First-principles data

CaY2Al9 (R-3m), W substituting for Ca, 1 in 4; DFT-PBEsol (remark: doubtful); substitution energy E_sub 2.82 eV
HfZr2AlN (Cmcm); DFT-r2SCAN; E_form -1.08 eV per atom
CdHg2S2Se (Cmc21), (010) surface, 10.9 Å film; Stillinger-Weber (force field); surface energy σ 0.61 J/m²
WMoRh2 (Pmm2), neutral Va_Rh (site 2 of 2), relative to the pure elements, supercell of 32 atoms; r²SCAN+SOC (remark: doubtful: it includes the strain energy of another functional's geometry); formation energy 3.38 eV
CaLaCo4Ge4 (P4/mmm); DFT-PBEsol; density of states N(E) averaged over approximately E_F ± 0.4 eV 0.715 states/eV per atom
Zr5Rh2Pt (Fmmm), Ag substituting for Rh, 1 in 8; DFT-HSE06; substitution energy E_sub 2.24 eV
Nb2Cu3Si (P63/mmc), Cr_Nb, site fraction 1/12; DFT-r2SCAN; substitution energy E_sub 0.51 eV
MgLaCu2Si2 (C2/m), neutral Mg_Si, relative to the pure elements, supercell of 24 atoms; DFT-PBEsol (remark: doubtful: it relaxed to a cell whose proportions differ from the given one's by over 8%); formation energy 1.51 eV
Al (Fm-3m), neutral C interstitial, 27-atom cell, from the pure elements; MACE-MPA-0 (machine-learned potential); formation energy 1.05 eV
LaIn3Bi2 (C2/c); PET-OMat-S (machine-learned potential); K_0 41 GPa
CrIr2Rh(100) surface (I-4m2), slab thickness = 7.5 Å; MS0; magnetic moment per atom 0.63 Bohr magnetons per atom
In3Ga3N4As2 (P3m1), Si_Ga (site 2 of 3), site fraction 1/9; DFT-r2SCAN; density of states N(E) averaged over approximately E_F ± 0.4 eV 0.138 states/eV per atom